Simulation summary

Cu(Hf) solid solution by DFT-r2SCAN -> stacking-fault energy slope -1.235 mJ/m² per at.%, γ_SFE (pure host metal) 51.074 mJ/m², lattice volume expansion per solute atom 10.767 Å³
Cu(Se) solid solution by DFT-r2SCAN -> stacking-fault energy slope -9.558 mJ/m² per at.%, γ_SFE (pure host metal) 51.074 mJ/m², lattice volume expansion per solute atom 7.649 Å³